Computed values

SrCa₂Be₂ZnSi₃ (Cmcm) by DFT (LDA) -> bulk modulus B0 67 GPa
SrGeOSe₂ (P2₁2₁2₁) by r2SCAN+rVV10 -> bulk modulus B0 33 GPa
Zr3Ti3Pd16Al7 (P4/mmm) by DFT (r2SCAN) -> bulk modulus B0 165 GPa
Pt₆Cu₂Be (P3̄1m) by DFT (r2SCAN) -> bulk modulus B0 234 GPa
Rb₃Rh₉In₃Sn₈ (P6̄m2) by r2SCAN+rVV10 -> bulk modulus B0 28 GPa
Cs₃Y₂I₉ (P3̄m1) by DFT (r2SCAN) -> bulk modulus B0 12 GPa
Y₂Tc₂O₇ (Fd3̄m) by DFT (r2SCAN) -> bulk modulus B0 202 GPa
TaCoSi (Pnma) by DFT (r2SCAN) -> bulk modulus B0 253 GPa
SmRu₂Si₂ (Pnma) by DFT (r2SCAN) -> bulk modulus B0 164 GPa
RbK₂Sc₉Te₁₂ (P3̄1m) by r2SCAN+rVV10 -> bulk modulus B0 45 GPa
LiTi₃O₄ (Amm2) by DFT (r2SCAN) -> bulk modulus B0 192 GPa
YDS (P2/c) by r2SCAN+rVV10 -> bulk modulus B0 131 GPa; vs expt.: Y2Si2O7 (γ, P21/c): bulk modulus = 112 GPa (ceramic)
Lu₆V₅SiO₂₄ (I4̄m2) by r2SCAN+U -> bulk modulus B0 150 GPa
ordered Zr₃Ge₀.₅Si₀.₅ (P4̄) by DFT (r2SCAN) -> bulk modulus B0 116 GPa
Zr₅Ti₇O₂₄ (Pc) by DFT (r2SCAN) -> bulk modulus B0 177 GPa
InSnS₂Cl (Pnma) by r2SCAN+rVV10 -> bulk modulus B0 29 GPa
Cs₂MnAl(CN)₆ (Fm3̄m) by r2SCAN+rVV10 -> bulk modulus B0 87 GPa
Ti₄Ag₂Au₃C₃ (P6₃/mmc) by DFT-PBEsol -> bulk modulus B0 170 GPa
Ra₂PO₂N₂H (Pnma) by r2SCAN+D4 -> bulk modulus B0 74 GPa
orthorhombic dicobalt phosphide by DFT (r2SCAN) -> bulk modulus B0 205 GPa
inverse spinel nickel gallate (Imma) by r2SCAN+U -> bulk modulus B0 212 GPa
AgZn6Al17O32 (P-42m) by DFT (r2SCAN) -> bulk modulus B0 210 GPa
Na₂Sc₂Hg₃ (I4/mmm) by r2SCAN+rVV10 -> bulk modulus B0 27 GPa
Dy8Si8O27 (P2/m) by DFT (r2SCAN) -> bulk modulus B0 151 GPa